Compound; Symmetry; Method; Result
C18H13N5; P-1; hybrid DFT (HSE06); "computed direct gap E_g^dir 1.48 eV; bandgap calculated with spin–orbit coupling (SOC) 1.49 eV"
NpY4S5; I4/mmm; DFT (r2SCAN); mean atomic volume 21 Å^3/atom
Ga2AgMg2; P4/mbm; DFT (r2SCAN); "Mg-site V_zz 0.74 ×10²¹ V/m²; quadrupole asymmetry parameter for magnesium 0.13; Mg quadrupolar coupling constant C_Q (absolute value) 3.55 MHz; highest Mg NQR frequency 1.06 MHz; Ag-site V_zz 9.94 ×10²¹ V/m²; quadrupole asymmetry parameter for silver 0.00"
CoMgY2La; P4/mmm; DFT (r2SCAN); computed E_gap 0.0 eV
C18H17FO4; P-1; r2SCAN+rVV10; "2p orbital population per C atom (occupied states) 2.7; band center ε_2p − E_VBM of occupied C states -5.70 eV; 1s orbital population per H atom (occupied states) 0.7; band center ε_1s − E_VBM of occupied H states -6.21 eV; 2p orbital population per O atom (occupied states) 4.3; band center ε_2p − E_VBM of occupied O states -4.78 eV"
ZnNi6Co; P4/mmm; DFT (r2SCAN); density of states at the Fermi level 0.69 per eV per atom
Cs3Au2Br11; P21/c; r2SCAN+rVV10 shifted to the HSE06 gap; "index of refraction along b at a wavelength of 589 nm 2.37; RI at 589 nm (24° from the c axis) 2.41; refractive index at 589 nm in a direction 28° from the a axis 2.51"
TiCe2Ca3As6; C2/m; DFT (r2SCAN); "ΔE_hull 39 meV/atom; cohesion energy 4.38 eV per atom; ρ_calc 5.00 g/cm3"